Relaxed structures from a DFT study of an N vacancy near the interface of Si3N4 on the polar faces of Al0.25Ga0.75N

They can include metastable forms and reference structures, such as a clean host or a free molecule. Learned potentials proposed many of the starting structures, and made any amorphous part.

A periodic cell (Al20Ga55H21N145Si50, charge -2, net moment 1 μB), relaxed in r2SCAN:
291
Lattice="11.4786 0 0 -0.4415 11.4701 0 -0.3003 -0.2072 23.7841" pbc="T T T"
H 7.308 10.311 0.061
N 0.027 6.594 0.532
N 10.079 1.202 0.722
N 9.126 4.371 0.662
N 6.937 1.964 0.813
N 3.802 2.698 0.822
N 0.755 3.464 0.805
N 6.063 5.014 0.773
N 4.276 11.058 0.778
N 5.229 8.021 0.938
N 2.092 8.873 0.868
N 10.521 9.655 0.892
N 1.604 0.395 0.974
N 3.073 5.793 0.958
N 8.308 7.356 0.952
N 7.44 10.394 1.058
Ga 8.696 2.453 1.299
Ga 10.922 4.798 1.334
Ga 6.509 0.258 1.444
Ga 3.325 0.88 1.441
Al 0.343 1.642 1.38
Ga 5.65 3.176 1.411
Ga 2.544 4.078 1.449
Ga 7.824 5.556 1.448
Ga 1.747 7.018 1.416
Ga 10.154 7.811 1.412
Al 0.804 10.169 1.442
Al 9.212 10.957 1.418
Al 4.733 6.251 1.471
Ga 3.875 9.31 1.507
Ga 6.98 8.602 1.583
N 10.908 4.711 3.201
N 0.342 1.713 3.303
N 8.726 2.486 3.311
N 0.843 10.057 3.349
N 9.202 10.887 3.316
N 6.501 0.183 3.397
N 3.473 0.946 3.393
N 5.63 3.319 3.374
N 2.549 4.047 3.408
N 7.799 5.543 3.376
N 4.788 6.317 3.398
N 1.69 7.085 3.402
N 10.147 7.762 3.371
N 3.879 9.302 3.434
N 6.946 8.582 3.493
Ga 1.664 0.423 3.934
Ga 0.773 3.486 3.949
Ga 9.169 4.262 3.93
Ga 10.068 1.222 3.955
Ga 6.955 1.999 3.955
Ga 3.872 2.752 3.994
Al 6.066 5.057 3.987
Al 2.99 5.826 3.954
Ga 8.368 7.323 4.031
Al 5.205 8.065 4.034
Al 2.107 8.828 4.006
Ga 10.539 9.594 3.984
Ga 7.432 10.411 4.008
Ga 4.317 11.13 4.045
Ga -0.042 6.37 4.172
N 1.696 0.467 5.912
N 10.072 1.251 5.916
N 6.958 1.965 5.93
N 3.881 2.775 5.941
N 0.776 3.498 5.916
N 9.218 4.31 5.889
N 6.087 5.072 5.877
N 2.915 5.893 5.889
N 5.2 8.138 5.916
N 2.174 8.891 5.905
N 10.523 9.734 5.917
N 8.432 7.382 5.969
N 7.398 10.463 5.957
N 4.356 11.144 6.001
Al 10.989 4.82 6.36
Al 6.529 0.222 6.547
Ga 8.742 2.52 6.508
Ga 5.655 3.283 6.538
Ga 2.539 4.073 6.518
Ga 7.88 5.6 6.499
Ga 4.731 6.341 6.527
Al 1.596 7.2 6.544
Ga 7.018 8.633 6.519
Al 3.897 9.379 6.532
Ga 3.443 0.983 6.567
Ga 0.37 1.725 6.561
Ga 10.372 7.903 6.641
Ga 0.821 10.162 6.565
Ga 9.189 10.941 6.555
N 10.998 4.859 8.319
N 7.819 5.586 8.44
N 1.741 7.121 8.429
N 3.915 9.354 8.426
N 6.528 0.238 8.453
N 3.418 1.026 8.537
N 0.41 1.728 8.543
N 8.751 2.541 8.457
N 5.622 3.308 8.5
N 2.609 4.029 8.485
N 4.823 6.336 8.489
N 6.929 8.65 8.467
N 9.198 10.958 8.515
N 10.06 7.994 8.611
N 0.842 10.225 8.553
Ga 9.214 4.359 8.986
Al 6.107 5.056 9.047
Ga -0.06 6.663 9.002
Ga 8.298 7.394 9.034
Al 5.213 8.112 9.033
Ga 10.077 1.272 9.107
Ga 6.977 2.025 9.085
Al 3.891 2.78 9.101
Ga 0.826 3.564 9.089
Ga 3.021 5.834 9.095
Ga 2.148 8.89 9.128
Ga 7.424 10.428 9.088
Ga 4.302 11.157 9.069
Al 1.715 0.485 9.178
Ga 10.546 9.75 9.23
N 9.205 4.339 10.924
N 6.13 5.018 10.944
N -0.015 6.66 10.947
N 5.208 8.109 10.923
N 3.902 2.785 11.003
N 2.971 5.859 11.046
N 8.326 7.394 10.951
N 4.261 11.069 11.014
N 1.693 0.483 11.112
N 10.066 1.321 11.055
N 7.038 2 11.06
N 0.815 3.526 11.107
N 2.181 8.828 11.094
N 7.432 10.429 11.053
N 10.562 9.793 11.254
Ga 10.969 4.893 11.514
Ga 6.469 0.185 11.583
Al 0.349 1.742 11.637
Al 8.786 2.608 11.554
Ga 5.671 3.248 11.621
Ga 7.863 5.633 11.579
Ga 4.787 6.292 11.553
Ga 10.096 7.921 11.586
Ga 6.98 8.617 11.571
Al 3.929 9.287 11.615
Ga 3.483 0.992 11.712
Al 1.669 7.087 11.667
Ga 2.601 4.079 11.771
Ga 9.13 11.052 11.765
Ga 0.948 10.14 11.878
H 0.225 1.57 13.218
H 3.778 1.157 13.293
N 6.1 0.007 13.414
N 8.928 2.964 13.363
N 10.795 5.206 13.446
N 5.019 6.124 13.448
N 8.076 5.779 13.501
N 1.402 7.153 13.545
N 9.999 7.821 13.489
N 6.988 8.299 13.458
N 2.965 4.289 13.647
N 4.073 8.696 13.56
N 5.587 3.155 13.712
N 9.022 0.008 13.792
N 1.618 9.831 13.801
H 6.562 3.401 13.924
H -0.011 4.54 13.859
Si 9.15 4.574 13.928
Si 8.404 7.425 14.003
Si 5.502 7.629 14.045
H 4.267 9.63 13.96
Si -0.208 6.847 14.108
Si 4.57 4.667 14.196
H 0.466 2.672 14.268
Si 2.4 8.337 14.312
H 9.331 10.984 14.334
Si 5.6 1.347 14.428
Si 8.838 1.734 14.536
Si 6.961 11.191 14.48
N 0.574 3.399 14.991
N 7.263 1.396 15.127
Si 2.193 3.91 15.112
Si 0.928 10.6 15.084
N 1.551 0.805 15.326
N 10.697 10.635 15.464
N 9.21 4.314 15.595
N 10.117 1.841 15.705
N 3.394 2.746 15.687
N 8.474 7.861 15.712
N 4.669 0.466 15.757
N 5.699 7.663 15.755
N 6.599 10.185 15.785
N 4.732 4.846 15.924
N -0.371 6.793 15.859
Si 10.633 3.457 16.009
N 2.818 8.039 16.003
Si -0.086 0.801 16.064
Si 3.036 1.184 16.115
H 9.059 5.109 16.202
N 1.972 5.257 16.245
Si 7.046 8.596 16.297
Si 9.818 7.584 16.744
Si 4.382 7.936 16.75
N 1.293 10.021 16.727
Si 4.573 3.352 16.814
Si 5.278 10.872 16.779
H 6.455 2.062 16.914
Si 3.471 5.4 17.043
Si 0.515 5.753 16.998
Si -0.367 10.201 17.103
N 11.088 4.221 17.442
Si 2.51 9.165 17.445
N 4.245 9.584 17.373
N 5.727 2.375 17.562
H 6.826 6.049 17.675
N -0.142 0.323 17.764
N 2.6 1.363 17.753
N 10.315 8.919 17.77
N 9.409 6.434 17.935
N 4.077 6.704 17.947
N 6.849 0.125 18.029
N 3.539 4.01 18.032
N 7.082 8.774 18.007
H 2.051 0.628 18.172
H 8.717 2.173 18.344
N 0.614 6.744 18.435
Si 7.935 5.997 18.64
Si 7.381 10.37 18.74
N 9.612 2.219 18.821
Si 2.725 2.736 18.764
Si 10.055 3.888 18.87
Si 5.906 1.288 19.014
Si 10.37 0.726 19.17
N 8.359 4.438 19.19
Si 10.577 6.506 19.227
N 2.117 8.841 19.178
N 8.996 10.689 19.296
Si 10.12 9.31 19.482
Si 6.52 8.13 19.576
Si 4.288 6.277 19.675
N 5.011 -0.089 19.817
N 1.379 3.058 19.783
Si 1.611 7.264 19.792
N 3.897 2.259 19.909
N 10.942 4.958 19.908
N 5.43 4.897 20.011
N 2.581 5.867 20.122
N 7.507 6.856 20.091
N 4.91 7.923 20.122
N 6.431 2.476 20.229
N 9.902 7.777 20.16
N 6.674 9.749 20.188
N 2.184 0.311 20.309
Si 7.121 4.049 20.294
N -0.021 9.901 20.436
Si 1.725 10.062 20.421
Si 1.144 4.645 20.463
Si 3.802 0.717 20.642
Si 4.916 3.358 20.609
Si 4.8 9.728 20.668
N 11.031 0.998 20.755
Si 1.142 1.595 20.811
H -0.367 10.778 20.865
Si 8.707 7.347 21.327
N 0.701 7.343 21.405
H 0.158 8.206 21.378
N 3.142 9.865 21.524
Si 7.283 10.069 21.806
N 7.332 4.319 22.028
N 8.435 0.206 22.068
N 0.77 4.785 22.171
N 9.548 5.986 22.195
N 8.199 8.696 22.196
H 7.648 0.821 22.299
N 4.082 0.927 22.32
N 1.678 2.263 22.328
N 4.493 3.63 22.253
N 5.534 10.127 22.271
N 10.107 2.972 22.391
H 5.448 6.122 22.395
Si 9.965 1.107 22.457
Si -0.166 6.2 22.502
Si 8.95 4.342 22.683
Si 5.749 4.734 22.803
Si 4.048 10.81 22.815
Si 3.4 2.389 22.883
Si 0.353 3.275 22.865
H 1.859 8.64 23.631
H 7.98 7.336 23.727
H 4.974 7.874 23.702
H 10.145 9.434 23.652

A periodic cell (Al20Ga55H21N145Si50, charge -2, net moment 1 μB), relaxed in r2SCAN:
291
Lattice="11.4786 0 0 -0.4415 11.4701 0 -0.3003 -0.2072 23.7841" pbc="T T T"
H 7.314 10.316 0.02
N 10.211 1.197 0.476
N 0.065 6.634 0.51
N 9.187 4.409 0.671
N 7.009 1.978 0.777
N 3.85 2.706 0.834
N 0.767 3.521 0.829
N 6.115 5.018 0.765
N 3.146 5.781 0.847
N 2.147 8.921 0.787
N 10.578 9.68 0.811
N 4.32 11.081 0.778
N 1.648 0.418 0.931
N 8.323 7.368 0.909
N 5.261 8.043 0.903
N 7.489 10.421 1.007
Ga 8.755 2.506 1.266
Ga 1.847 7.05 1.309
Al 9.272 10.959 1.337
Ga 6.557 0.277 1.436
Al 0.422 1.681 1.367
Ga 5.706 3.183 1.411
Ga 10.974 4.885 1.406
Al 4.78 6.264 1.44
Ga 10.168 7.852 1.358
Al 0.853 10.186 1.411
Ga 3.366 0.891 1.452
Ga 2.599 4.108 1.45
Ga 7.859 5.575 1.458
Ga 3.91 9.325 1.5
Ga 7.008 8.625 1.551
N 1.848 7.13 3.237
N 9.245 10.931 3.244
N 0.374 1.753 3.274
N 8.807 2.522 3.263
N 10.987 4.845 3.288
N 10.134 7.821 3.282
N 0.87 10.07 3.315
N 6.541 0.212 3.377
N 3.497 0.955 3.39
N 5.675 3.32 3.36
N 2.591 4.06 3.388
N 7.847 5.546 3.369
N 4.855 6.323 3.352
N 6.963 8.614 3.449
N 3.915 9.332 3.419
Ga 1.685 0.431 3.936
Ga 7.016 2.019 3.947
Al 3.062 5.838 3.916
Ga 10.114 1.236 3.953
Ga 3.906 2.76 3.995
Ga 0.806 3.539 3.981
Ga 9.25 4.311 3.964
Al 6.113 5.06 3.98
Ga 8.377 7.348 3.998
Al 5.229 8.076 4.012
Al 2.14 8.827 3.979
Ga 10.562 9.597 3.966
Ga 7.471 10.43 3.98
Ga 4.353 11.143 4.041
Ga 0.114 6.595 4.153
N 3.064 5.826 5.83
N 1.688 0.431 5.904
N 10.093 1.222 5.903
N 7.001 1.969 5.914
N 3.892 2.746 5.936
N 0.765 3.526 5.93
N 9.311 4.344 5.911
N 6.133 5.037 5.865
N 8.279 7.381 5.919
N 5.175 8.136 5.889
N 2.127 8.794 5.886
N 10.512 9.608 5.91
N 7.413 10.466 5.929
N 4.36 11.118 5.993
Al 1.597 6.951 6.411
Al 6.544 0.218 6.532
Ga 8.794 2.535 6.509
Ga 5.668 3.267 6.53
Ga 2.545 4.07 6.513
Ga 7.907 5.579 6.501
Ga 4.792 6.321 6.513
Ga 6.961 8.651 6.506
Al 3.851 9.336 6.514
Ga 0.802 10.094 6.547
Ga 9.217 10.891 6.547
Ga 3.441 0.958 6.559
Ga 0.383 1.734 6.558
Al 11.072 4.972 6.566
Ga 10.171 7.68 6.585
N 6.523 0.223 8.441
N 7.816 5.567 8.448
N 1.713 7.101 8.361
N 3.901 9.333 8.412
N 3.415 1.005 8.532
N 0.415 1.694 8.542
N 8.745 2.517 8.458
N 5.624 3.29 8.497
N 2.607 4.005 8.489
N 10.982 4.758 8.49
N 4.82 6.321 8.482
N 6.915 8.642 8.46
N 0.833 10.198 8.536
N 9.194 10.946 8.505
N 10.048 7.984 8.605
Ga 9.188 4.324 9.035
Al 6.1 5.042 9.045
Ga -0.081 6.625 8.961
Ga 8.288 7.381 9.035
Al 5.2 8.097 9.025
Ga 10.078 1.256 9.106
Ga 6.975 2.005 9.082
Al 3.891 2.763 9.093
Ga 0.837 3.513 9.138
Ga 2.995 5.825 9.066
Ga 2.127 8.847 9.093
Ga 7.422 10.414 9.079
Ga 4.296 11.133 9.051
Al 1.711 0.452 9.167
Ga 10.536 9.724 9.211
N 6.109 5.007 10.947
N -0.029 6.651 10.938
N 5.192 8.095 10.921
N 3.894 2.769 11.004
N 9.168 4.319 10.972
N 2.949 5.847 11.033
N 8.305 7.38 10.955
N 4.253 11.053 11.005
N 1.69 0.466 11.114
N 10.059 1.309 11.062
N 7.029 1.983 11.066
N 2.163 8.815 11.084
N 7.424 10.417 11.052
N 0.812 3.495 11.156
N 10.55 9.783 11.254
Ga 10.955 4.881 11.495
Ga 4.763 6.279 11.545
Ga 6.458 0.168 11.579
Al 8.774 2.586 11.581
Ga 5.662 3.237 11.618
Ga 7.838 5.623 11.59
Ga 10.085 7.908 11.57
Ga 6.964 8.606 11.567
Al 3.908 9.271 11.598
Ga 3.481 0.978 11.695
Al 0.342 1.713 11.66
Al 1.648 7.077 11.658
Ga 2.59 4.067 11.773
Ga 9.124 11.037 11.757
Ga 0.929 10.125 11.869
H 0.207 1.504 13.241
H 3.825 1.16 13.299
N 6.079 -0.014 13.412
N 8.923 2.946 13.394
N 10.777 5.204 13.445
N 8.053 5.772 13.515
N 4.991 6.115 13.452
N 1.383 7.153 13.546
N 9.978 7.817 13.485
N 6.964 8.292 13.462
N 4.045 8.693 13.561
N 5.564 3.15 13.718
N 2.945 4.273 13.656
N 9 0.006 13.816
H -0.028 4.537 13.848
N 1.575 9.835 13.829
H 6.537 3.388 13.941
Si 9.135 4.569 13.929
H 4.248 9.63 13.948
Si 8.384 7.419 13.998
Si 5.476 7.621 14.04
Si -0.229 6.843 14.1
Si 4.548 4.657 14.201
H 0.43 2.65 14.282
Si 2.372 8.342 14.313
Si 5.548 1.329 14.406
H 9.3 10.975 14.356
Si 6.934 11.188 14.483
Si 8.808 1.723 14.569
N 0.541 3.382 14.999
N 7.219 1.387 15.132
Si 2.163 3.895 15.111
Si 0.885 10.602 15.114
N 1.509 0.805 15.38
N 10.659 10.645 15.539
N 9.194 4.323 15.601
N 3.356 2.731 15.705
N 8.457 7.863 15.712
N 4.633 0.449 15.766
N 10.073 1.836 15.774
N 5.678 7.652 15.757
N 6.572 10.178 15.789
N 4.7 4.831 15.939
N -0.391 6.795 15.862
Si 10.605 3.456 16.018
N 2.795 8.043 16.01
Si -0.119 0.808 16.134
Si 3.008 1.171 16.143
H 9.046 5.123 16.203
N 1.942 5.249 16.243
Si 7.025 8.589 16.289
Si 9.799 7.587 16.743
Si 4.36 7.925 16.747
Si 4.529 3.339 16.828
N 1.276 10.027 16.759
Si 5.254 10.862 16.773
H 6.403 2.049 16.902
Si 3.436 5.389 17.048
Si 0.491 5.753 16.995
Si -0.375 10.202 17.158
N 4.236 9.572 17.388
N 11.066 4.207 17.46
Si 2.499 9.161 17.451
N 5.687 2.358 17.568
H 6.81 6.045 17.683
N 2.587 1.347 17.792
N 10.293 8.917 17.794
N -0.156 0.319 17.864
N 9.395 6.435 17.937
N 4.049 6.695 17.949
N 6.848 0.12 18.027
N 3.487 3.999 18.047
N 7.078 8.767 18.005
H 2.027 0.613 18.198
N 0.603 6.745 18.433
H 8.744 2.134 18.501
Si 7.924 5.99 18.642
Si 7.365 10.359 18.733
Si 2.667 2.729 18.792
Si 10.057 3.885 18.899
Si 5.911 1.277 19.002
N 9.637 2.204 18.982
N 8.35 4.425 19.185
Si 10.566 6.51 19.22
N 2.103 8.843 19.189
Si 10.357 0.685 19.286
N 8.972 10.671 19.362
Si 10.104 9.294 19.498
Si 6.499 8.124 19.571
Si 4.271 6.272 19.671
N 4.974 -0.062 19.803
N 1.29 3.021 19.815
Si 1.601 7.261 19.79
N 10.926 4.974 19.92
N 3.808 2.302 19.978
N 5.422 4.9 20.006
N 2.562 5.853 20.119
N 7.496 6.859 20.094
N 4.891 7.92 20.121
N 6.398 2.476 20.217
N 9.897 7.768 20.166
N 6.635 9.754 20.17
Si 7.112 4.042 20.292
N 2.14 0.315 20.363
N -0.031 9.887 20.449
Si 1.717 10.06 20.435
Si 1.118 4.646 20.465
Si 4.894 3.37 20.61
Si 3.773 0.74 20.652
Si 4.779 9.739 20.658
Si 1.126 1.593 20.911
N 10.988 0.93 20.999
H -0.389 10.703 20.964
Si 8.695 7.366 21.322
N 0.704 7.36 21.398
H 0.165 8.225 21.364
N 3.138 9.878 21.526
Si 7.26 10.095 21.772
N 8.369 0.281 22.02
N 7.354 4.314 22.024
N 0.77 4.823 22.169
N 9.547 6.022 22.2
N 8.206 8.746 22.158
N 4.077 0.939 22.325
N 4.519 3.64 22.264
N 5.529 10.148 22.255
H 7.575 0.814 22.397
Si 9.811 1.252 22.397
N 1.678 2.298 22.386
N 10.115 3.03 22.372
H 5.483 6.127 22.387
Si -0.161 6.238 22.502
Si 8.963 4.398 22.692
Si 5.776 4.741 22.807
Si 4.055 10.829 22.821
Si 3.432 2.41 22.905
Si 0.379 3.348 22.9
H 1.934 8.742 23.552
H 10.223 9.45 23.572
H 7.962 7.31 23.684
H 4.989 7.899 23.668

A periodic cell (Al20Ga55H21N145Si50, charge -1), relaxed in r2SCAN:
291
Lattice="11.4786 0 0 -0.4415 11.4701 0 -0.3003 -0.2072 23.7841" pbc="T T T"
H 7.283 10.256 0.025
N 10.198 1.171 0.463
N 0.043 6.601 0.533
N 9.145 4.38 0.649
N 6.979 1.955 0.767
N 3.83 2.699 0.832
N 0.766 3.484 0.808
N 6.085 5.014 0.77
N 10.567 9.636 0.846
N 4.301 11.057 0.775
N 1.641 0.386 0.92
N 3.095 5.796 0.942
N 8.334 7.356 0.946
N 5.259 8.021 0.929
N 2.126 8.866 0.854
N 7.471 10.393 1.008
Ga 8.731 2.472 1.237
Al 0.41 1.648 1.342
Ga 10.938 4.82 1.342
Al 9.256 10.932 1.321
Ga 6.539 0.252 1.423
Ga 3.356 0.875 1.439
Ga 5.689 3.171 1.401
Ga 1.771 7.019 1.418
Ga 10.177 7.809 1.415
Al 0.844 10.163 1.42
Ga 2.578 4.088 1.458
Ga 7.837 5.561 1.452
Al 4.753 6.253 1.47
Ga 3.904 9.305 1.503
Ga 7.006 8.602 1.577
N 8.771 2.471 3.237
N 10.927 4.715 3.199
N 9.233 10.904 3.232
N 0.363 1.709 3.254
N 0.869 10.06 3.324
N 6.527 0.183 3.368
N 3.492 0.945 3.383
N 5.663 3.313 3.357
N 2.572 4.048 3.405
N 7.821 5.539 3.371
N 4.808 6.316 3.392
N 1.706 7.084 3.4
N 10.165 7.77 3.363
N 3.902 9.301 3.425
N 6.971 8.585 3.481
Ga 1.686 0.421 3.928
Ga 10.098 1.215 3.934
Ga 6.99 1.993 3.931
Ga 0.793 3.483 3.936
Ga 9.191 4.253 3.914
Ga 3.899 2.75 3.987
Al 6.086 5.055 3.983
Al 3.009 5.83 3.959
Ga 8.391 7.324 4.03
Al 5.228 8.066 4.03
Al 2.129 8.829 4
Ga 10.562 9.606 3.957
Ga 7.464 10.416 3.979
Ga 4.342 11.128 4.035
Ga -0.029 6.376 4.183
N 1.712 0.47 5.897
N 10.09 1.252 5.887
N 6.982 1.965 5.903
N 3.9 2.777 5.93
N 0.792 3.493 5.899
N 9.229 4.297 5.868
N 6.102 5.071 5.869
N 2.927 5.898 5.888
N 5.22 8.139 5.909
N 2.196 8.9 5.895
N 10.537 9.747 5.887
N 7.422 10.465 5.93
N 8.454 7.38 5.962
N 4.377 11.147 5.988
Al 10.999 4.808 6.351
Al 6.551 0.223 6.534
Ga 8.758 2.515 6.503
Ga 5.675 3.281 6.53
Ga 2.555 4.074 6.513
Ga 7.897 5.597 6.493
Ga 4.747 6.343 6.526
Al 1.615 7.214 6.546
Ga 7.039 8.635 6.512
Al 3.917 9.383 6.527
Ga 9.206 10.944 6.546
Ga 3.461 0.985 6.56
Ga 0.385 1.724 6.555
Ga 10.398 7.914 6.626
Ga 0.836 10.164 6.556
N 11.006 4.859 8.306
N 6.542 0.24 8.44
N 8.763 2.538 8.449
N 7.831 5.584 8.433
N 1.751 7.125 8.43
N 3.926 9.356 8.421
N 3.429 1.027 8.528
N 0.419 1.729 8.533
N 5.636 3.307 8.492
N 2.618 4.03 8.479
N 4.833 6.336 8.485
N 6.94 8.652 8.458
N 0.851 10.228 8.542
N 9.21 10.959 8.504
N 10.073 7.993 8.594
Ga 9.223 4.356 8.985
Al 6.117 5.056 9.043
Ga -0.05 6.663 9.002
Ga 8.31 7.395 9.027
Al 5.223 8.114 9.03
Ga 10.087 1.271 9.107
Ga 6.988 2.025 9.085
Al 3.902 2.782 9.096
Ga 0.834 3.565 9.085
Ga 3.03 5.836 9.094
Ga 2.157 8.895 9.129
Ga 7.435 10.429 9.085
Ga 4.315 11.159 9.062
Al 1.725 0.487 9.173
Ga 10.556 9.749 9.224
N 9.208 4.336 10.924
N 6.133 5.02 10.941
N -0.014 6.66 10.945
N 8.33 7.396 10.945
N 5.209 8.109 10.923
N 3.906 2.788 11.001
N 2.971 5.86 11.046
N 4.266 11.072 11.007
N 1.699 0.486 11.108
N 10.072 1.321 11.056
N 7.044 2.001 11.061
N 0.817 3.527 11.102
N 2.181 8.834 11.098
N 7.437 10.43 11.051
N 10.564 9.794 11.249
Ga 10.971 4.893 11.515
Ga 6.473 0.185 11.583
Al 0.355 1.742 11.639
Al 8.792 2.606 11.563
Ga 5.675 3.252 11.623
Ga 7.867 5.635 11.573
Ga 4.788 6.291 11.553
Ga 10.097 7.923 11.586
Ga 6.981 8.617 11.569
Al 3.93 9.29 11.613
Ga 3.49 0.995 11.703
Al 1.669 7.09 11.669
Ga 2.6 4.08 11.77
Ga 9.133 11.052 11.765
Ga 0.945 10.145 11.881
H 0.24 1.565 13.22
H 3.801 1.165 13.296
N 6.089 0 13.413
N 8.936 2.959 13.377
N 10.79 5.21 13.448
N 8.07 5.779 13.496
N 5.002 6.119 13.455
N 1.392 7.162 13.548
N 9.99 7.826 13.491
N 6.974 8.295 13.459
N 4.056 8.702 13.564
N 5.571 3.156 13.717
N 2.945 4.28 13.653
N 9.013 0.012 13.806
N 1.58 9.843 13.826
H 6.542 3.401 13.944
H -0.019 4.543 13.863
Si 9.144 4.576 13.929
Si 8.393 7.424 13.999
Si 5.485 7.627 14.044
H 4.259 9.635 13.961
Si -0.218 6.851 14.109
Si 4.549 4.663 14.203
H 0.436 2.66 14.282
Si 2.381 8.351 14.316
Si 5.569 1.34 14.417
H 9.311 10.986 14.355
Si 6.946 11.194 14.483
Si 8.82 1.735 14.557
N 0.544 3.392 15
N 7.237 1.396 15.13
Si 2.166 3.901 15.113
Si 0.888 10.607 15.115
N 1.511 0.81 15.374
N 10.661 10.648 15.534
N 9.196 4.326 15.597
N 3.361 2.736 15.7
N 8.46 7.862 15.711
N 4.643 0.456 15.761
N 10.081 1.841 15.762
N 5.682 7.657 15.757
N 6.581 10.182 15.786
N 4.701 4.835 15.939
N -0.388 6.795 15.865
Si 10.608 3.46 16.019
N 2.799 8.047 16.009
Si -0.116 0.811 16.132
Si 3.013 1.176 16.137
H 9.039 5.119 16.204
N 1.943 5.253 16.244
Si 7.03 8.593 16.291
Si 9.8 7.586 16.746
Si 4.364 7.928 16.749
Si 4.532 3.342 16.829
N 1.277 10.028 16.757
Si 5.258 10.865 16.773
H 6.411 2.057 16.911
Si 3.437 5.391 17.05
Si 0.492 5.751 17
Si -0.376 10.202 17.155
N 4.237 9.576 17.387
N 11.064 4.207 17.462
Si 2.5 9.163 17.452
N 5.689 2.361 17.571
H 6.805 6.047 17.684
N 2.591 1.347 17.785
N 10.294 8.916 17.794
N -0.158 0.32 17.859
N 9.392 6.434 17.937
N 4.049 6.698 17.949
N 6.848 0.12 18.029
N 3.487 3.999 18.047
N 7.078 8.767 18.005
H 2.042 0.606 18.194
N 0.598 6.742 18.44
H 8.733 2.133 18.503
Si 7.921 5.99 18.641
Si 7.364 10.357 18.735
Si 2.665 2.728 18.787
Si 10.05 3.882 18.899
Si 5.909 1.275 19.004
N 9.63 2.202 18.977
N 8.342 4.424 19.183
Si 10.56 6.507 19.224
N 2.102 8.839 19.187
Si 10.352 0.682 19.277
N 8.971 10.667 19.359
Si 10.103 9.29 19.498
Si 6.496 8.121 19.57
Si 4.266 6.273 19.671
N 4.974 -0.066 19.806
N 1.284 3.019 19.807
Si 1.597 7.259 19.794
N 10.918 4.97 19.925
N 3.799 2.299 19.98
N 5.412 4.898 20.009
N 2.557 5.851 20.122
N 7.491 6.856 20.096
N 4.888 7.918 20.121
N 6.389 2.476 20.221
N 9.892 7.764 20.17
N 6.634 9.749 20.172
Si 7.096 4.045 20.284
N 2.138 0.307 20.352
Si 1.713 10.053 20.433
Si 1.113 4.643 20.461
N -0.033 9.88 20.45
Si 3.769 0.735 20.65
Si 4.884 3.367 20.611
Si 4.776 9.732 20.656
Si 1.123 1.584 20.895
N 10.983 0.925 20.989
H -0.391 10.696 20.964
Si 8.688 7.362 21.325
N 0.699 7.356 21.411
H 0.157 8.22 21.375
N 3.132 9.869 21.525
Si 7.253 10.087 21.774
N 8.359 0.275 22.007
N 7.335 4.318 22.018
N 0.768 4.814 22.171
N 9.54 6.015 22.207
N 8.199 8.738 22.172
N 4.07 0.929 22.327
N 4.502 3.638 22.267
N 5.523 10.138 22.258
H 7.559 0.816 22.359
Si 9.803 1.24 22.377
N 1.674 2.283 22.372
N 10.104 3.02 22.365
H 5.461 6.129 22.393
Si -0.166 6.228 22.507
Si 8.944 4.389 22.674
Si 5.758 4.741 22.803
Si 4.043 10.814 22.814
Si 3.421 2.399 22.897
Si 0.375 3.329 22.881
H 1.898 8.62 23.617
H 10.204 9.375 23.607
H 8.002 7.322 23.721
H 4.999 7.867 23.693
